First-principles data

## CuAg₃Br₄Cl₄ (C2/m)
rVV10 results
crystallographic density D_x: 4.530 g cm⁻³
mean nearest-neighbour (NN) spacing: 2.489 Å
unit-cell parameter a: 13.73 Å
unit-cell parameter c: 7.280 Å
conventional-cell β: 121.3 degrees

## Cr₂TiNbHf₂N₆ (C2)
PBEsol results
calculated bandgap energy: 0.00 eV

## CsLiTe (P-6m2)
PBEsol+D3(BJ) results
calculated bandgap energy: 2.25 eV

## YIn₃ (I4/mmm)
r2SCAN results
mean density of states in a window of roughly ±0.2 eV centred on E_F: 0.488 states/eV per atom
Fermi velocity averaged over the Fermi surface: 8.002 10⁵ m/s
ħω_p (directional average): 5.994 eV
intraband plasma energy for polarisation parallel to the basal plane: 5.783 eV
unscreened plasma frequency along c: 6.394 eV
direction-averaged ρλ: 11.57 10⁻¹⁶ Ω m²